Simulation summary

When the (110) surface of Heusler Co2MnGa in Fm-3m (4.0 Å film) is calculated with PET-OMat-S (machine-learned potential), the surface formation energy is 2.00 J m⁻². We ran DFT (LDA) on As substituting for S in Mg4STe3 in Pmn21 (1 in 4) and found that its cell spin magnetic moment is 0.993 Bohr magnetons and its highest spin moment of any atom is 0.243 Bohr magnetons. When the (110) surface of VMnFeGa in F-43m (6.0 Å film) is calculated with PBEsol+DMFT, the calculated E_gap is 0.00 eV. When a titanium-for-tungsten substitution in WAl₁₂ in Im3̄ (1 out of 4) is calculated with DFT-PBEsol, the density of states within about 0.4 eV of the Fermi energy is 0.412 states/eV per atom. When ZrTiPt2Pd4 in P4/mmm is calculated with DFT-r2SCAN, the cell length a is 3.933 Å, the lattice constant c is 3.999 Å, the mass density is 12.81 g/cc, the average nearest-neighbor distance ⟨dNN⟩ is 2.758 Å, the average bond length from Zr to its 12 closest atoms is 2.812 Å and the average bond length from Ti to its 12 closest atoms is 2.782 Å. When a bismuth-for-silicon substitution (6-fold site) in Pt₂Si₃ in P6₃/mmc (2.38% Bi doping) is calculated with DFT-PBEsol, the density of states within about 0.4 eV of the Fermi energy is 0.302 states/eV per atom. When TlAu₃O₆ in C2/m is calculated with MS-B86bl, the hole effective mass mh* harmonically averaged over directions is 1.287 m0. We ran DFT-r2SCAN on the (100) surface of Sc2CuGa2 in P4/mbm (12.9 Å film) and found that its work function is 3.41 eV. We ran DFT-HSE06 on neutral antisite magnesium on the silver sublattice in Mg₄La₅Ag in P4/mmm (40-atom supercell, referenced to the pure elements) (remark: doubtful: it includes the strain energy of another functional's geometry) and found that its formation energy is 0.43 eV. When In₃BiSSeTe₄ in Cm is calculated with DFT-r2SCAN (remark: doubtful: it includes the strain energy of another functional's geometry), the mixing energy relative to In₄SSeTe₄ and Bi₄SSeTe₄ in the Cm structure is 4.235 meV atom⁻¹. When the (0001) Ru surface in R3̄m (4.3-Å-thick slab) is calculated with optB86b-vdW, the density of states within about 0.2 eV of the Fermi energy is 1.421 states/eV per atom. We ran DFT-PBEsol on a magnesium-for-silver substitution (site 2 of 4) in Ag₄Cu₅ in P3m1 (6.25% Mg doping) and found that its density of states within about 0.4 eV of the Fermi energy is 0.282 states/eV per atom. When ordered Zr₀.₅Ti₀.₅SSe in Cm is calculated with r²SCAN+D3(BJ), the volume per atom is 22.6 Å³ per atom. We ran DFT-PBEsol on a neutral silver vacancy (12-fold site) in Ag₄CuIn in P4/mmm (24-atom supercell) and found that its density of states within about 0.4 eV of the Fermi energy is 0.311 states/eV per atom. We ran DFT-r2SCAN on Sr2IrPdO6 in P-1 and found that its density of states within about 0.4 eV of the Fermi energy is 0.178 states/eV per atom, its spin polarisation of the electronic states near the Fermi level is -18.61 % and its highest spin moment of any atom is 1.215 Bohr magnetons. When a lanthanum-for-barium substitution in Ba₂CaS₃ in P3̄m1 (12.5% La doping) is calculated with DFT-HSE06, the calculated largest spacing between adjacent energy levels near the Fermi level is 2.805 eV and the calculated HOMO-LUMO energy gap ΔEHL is 0.000 eV.